Simulation summary

orthorhombic TiSi<sub>2</sub>O<sub>6</sub> in C222, no. 21, -3% biaxial strain in the (001) plane | PET-OMAD-S (machine-learned potential) | E<sub>strained</sub> − E<sub>unstrained</sub> 8.923 meV atom⁻¹ | average in-plane normal stress (+ tensile, − compressive) -3.011 GPa
rhombohedral SnCd<sub>2</sub>Ag<sub>4</sub>Mg in R-3m, no. 166, -1.5% uniaxial strain along [0001] | MACE-MPA-0 (machine-learned potential) | E<sub>strained</sub> − E<sub>unstrained</sub> 0.949 meV atom⁻¹ | stress along the uniaxial loading direction (positive for tension) -1.044 GPa
orthorhombic Sc<sub>2</sub>LuN<sub>3</sub> in Immm, no. 71, +2.4% uniaxial strain along [001] | PBE | E<sub>strained</sub> − E<sub>unstrained</sub> 7.331 meV atom⁻¹ | stress along the uniaxial loading direction (positive for tension) 8.044 GPa
CdZn5S5Se in P3m1, +0.8% biaxial strain in the (10-10) plane | PBE | E<sub>strained</sub> − E<sub>unstrained</sub> 0.881 meV atom⁻¹ | average in-plane normal stress (+ tensile, − compressive) 0.908 GPa
Li3VO4 in Pmn21, -0.8% uniaxial strain along [010] | PBE | E<sub>strained</sub> − E<sub>unstrained</sub> 0.211 meV atom⁻¹ | stress along the uniaxial loading direction (positive for tension) -0.717 GPa
orthorhombic HgNi<sub>4</sub>Fe<sub>3</sub> in Pmmm, no. 47, -0.8% biaxial strain in the (001) plane | PET-OMat-S (machine-learned potential) | E<sub>strained</sub> − E<sub>unstrained</sub> 0.871 meV atom⁻¹ | average in-plane normal stress (+ tensile, − compressive) -1.426 GPa
orthorhombic ZrPbO<sub>3</sub> in Amm2, no. 38, +0.8% biaxial strain in the (010) plane | PET-OMat-S (machine-learned potential) | E<sub>strained</sub> − E<sub>unstrained</sub> 1.247 meV atom⁻¹ | average in-plane normal stress (+ tensile, − compressive) 1.550 GPa
rhombohedral CoCdO<sub>2</sub> in R-3m, no. 166, +1.2% biaxial strain in the (0001) plane | PET-OMat-S (machine-learned potential) | E<sub>strained</sub> − E<sub>unstrained</sub> 2.200 meV atom⁻¹ | average in-plane normal stress (+ tensile, − compressive) 2.499 GPa